Simulation summary

We ran r²SCAN on the (30-31) surface of SrPd2Zn3 (P6/mmm) and found that its γ_surf is 1.0 J m⁻². When Nb on Ca's site in rock-salt CaO (Fm-3m) is calculated with the study of a defect in HSE06 (with r2SCAN's lattice and size correction), the HSE06 donor ionization energy is 1.42 eV and the deepest defect transition level measured from the nearer of the VBM and CBM (HSE06) is 2.41 eV. We ran r2SCAN+rVV10 on Hf3ScN4 (Pm-3m) and found that its bulk modulus B0 is 273 GPa. When AlAg16B15Se32 (I-4) is calculated with r²SCAN, the ρ is 5.93 g/cm3, the signed distance to the hull of all other phases (positive above) is 58 meV/atom and the atomisation energy per atom is 3.65 eV atom⁻¹.